compound  space group  system  theory  distance from La to O (the 2 nearest O) [Å]  stretching force constant between La and O (the 2 nearest O) [eV/Å²]  distance from La to O (the 3rd to 4th nearest O) [Å]  stretching force constant between La and O (the 3rd to 4th nearest O) [eV/Å²]  distance from La to O (the 5th to 6th nearest O) [Å]  stretching force constant between La and O (the 5th to 6th nearest O) [eV/Å²]
rutile tin(IV) oxide  #136  La-for-Sn substitution, charge -1  r2SCAN  2.27  7.5  2.30  7.0  2.37  4.9